Simulation summary

Compound; Case; Method; Remark; Smallest-magnitude ¹¹B A-tensor principal component [MHz]; Intermediate-magnitude principal value of A(¹¹B) [MHz]; ¹¹B hyperfine tensor eigenvalue of largest magnitude [MHz]; Core polarisation term of the ¹¹B isotropic HFCC [MHz]
c-boron nitride; substitutional oxygen on the nitrogen site adjacent to a vacancy on the boron sublattice, charge -1, spin 1/2, about Cs symmetry, nucleus: B with 4 N at 1.52 to 1.59 Å, 1.52 Å from the atom with the most spin, mean of 2 alike; HSE; in a test radical the isotropic part was over 25% off the all-electron value; -11.9; -20.4; -21.1; 1.82